Computed values

H3PO4 attack on a Si(NH2)3-N(CH3)SiH3 cluster representing SiCN with Si–N bond rupture in aqueous medium, extra explicit waters: 3, etchant: 1 M, mechanism: associative by ωB97M-V/SMD//B3LYP-D4 (remark: this method missed its lab check; probably overstates the barrier, as another protonated group would leave first; ωB97M-V's Si-N barriers are far below those from measured etch rates) -> gas-phase ΔE_el part of the activation Gibbs energy at 25 °C 91.4 kJ/mol, implicit-solvent correction to the activation free energy at 25 °C -11.7 kJ/mol, ZPE contribution to ΔG‡ at 25 °C -21.8 kJ/mol, thermal enthalpy contribution to ΔG‡ at 25 °C -2.8 kJ/mol, entropic barrier −TΔS‡ at 25 °C 7.1 kJ/mol
the reaction AlH2Br* → AlHBr* + H* on Al-terminated D023-ZrAl3(110) by RPBE//rev-vdW-DF2 -> intrinsic activation energy of the surface step, from the adsorbed reactant 0.34 eV, apparent activation energy relative to the gas-phase reactant -1.38 eV
H interstitial in amorphous Al-Sn-Zn-O (Al:Sn:Zn = 1:2:4), H attached to both Zn (1.59 Å) and Sn (1.90 Å), 2.33 Å from the closest O, charge state q = -1 by DFT-r2SCAN (remark: a learned potential made the glass; this method's wavenumbers just missed their lab check) -> highest harmonic vibrational frequency of H 1762 cm⁻¹, H Bader charge -0.42 e
cubic Y2O3, Ca_Y-Ge_Y, charge +2, spin 1, on the Y site with 6 O at a mean 2.28 Å and the Y site with 6 O at a mean 2.28 Å, about C1 symmetry, nucleus: Ge with 4 O at 1.78 to 1.80 Å, part of the defect, 2.91 Å from the atom with the most spin by DFT-HSE06 (remark: the isotropic part lacks core polarization) -> smallest-magnitude principal value of the ⁷³Ge hyperfine tensor 0.94 MHz, intermediate-magnitude principal value of the ⁷³Ge hyperfine tensor 1.01 MHz, largest-magnitude principal value of the ⁷³Ge hyperfine tensor 1.02 MHz
selenium-doped AlP (F-43m) with a dopant concentration of 7.6×10²⁰ atoms/cm³ (3.12% of the phosphorus replaced), periodically doped with neutral impurities, r2SCAN cell parameters from before doping, excluding SOC by LAK on r²SCAN geometries (remark: not checked against measurements) -> rigid-band Fermi level above the CBM of the pristine host at the same electron density 0.324 eV, DOS at the Fermi level in the rigid-band approximation (undoped host, same electron density) 4.1e+21 per eV per cm³
cubic In2O3, Zr_In-F_i, charge +1, spin 1/2, on the In site with 6 O at a mean 2.19 Å, about C1 symmetry, nucleus: Zr with 6 O at 2.08 to 2.19 Å and 1 F at 2.09 Å, part of the defect, 2.14 Å from the atom with the most spin by DFT-HSE06 (remark: a lower, rearranged state exists; the isotropic part is numerically unsure by about 3 MHz; the isotropic part lacks core polarization) -> A(⁹¹Zr) principal value (smallest in magnitude) 8.12 MHz, ⁹¹Zr principal hyperfine coupling constant of intermediate magnitude 9.03 MHz, zirconium-91 principal hyperfine coupling (largest in magnitude) 9.70 MHz
orthorhombic RhSi in Pnma, #62, unsupported 0.77-nm-thick nanosheet with (010) faces, made, conduction along [100] at 300 K, 5 atomic planes thick by RPBE on rescaled r²SCAN geometries (remark: not checked against measurements; functionals differ widely on its moments) -> ballistic electrical conductance per unit width with a rigid -0.2 eV shift of the Fermi level 3.13 G₀/nm, ballistic electrical conductance per unit width with a rigid -0.1 eV shift of the Fermi level 3.95 G₀/nm, ballistic electrical conductance per unit width with a rigid +0.1 eV shift of the Fermi level 3.12 G₀/nm, ballistic electrical conductance per unit width with a rigid +0.2 eV shift of the Fermi level 2.97 G₀/nm
a (100) superlattice of anatase TiO2 and HfO2, 2 and 1 cation planes in turn, stress-free, space group Imma by DD-PBE0 on r²SCAN+rVV10 geometries (remark: not checked against measurements; functionals give different space groups) -> calculated E_g 3.94 eV